First-principles data

According to DFT (PBE), a Fe substitutional on Pt in hexagonal Pt2Si3 [P63/mmc] (substituted fraction x = 1/12) has a lattice constant a of 3.905 Å, a lattice constant c of 12.08 Å, a mean distance from the doped site to its 8 nearest neighbours of 2.373 Å and a change in volume per atom of -1.961 %.
At the DFT (PBE) level, a Pb substitutional on Nb in trigonal VNbCN [P3m1] (25% Pb-doped) shows a lattice constant a of 2.991 Å, a lattice constant c of 5.411 Å, a mean distance from the doped site to its 6 nearest neighbours of 2.368 Å and a change in volume per atom of 5.558 %.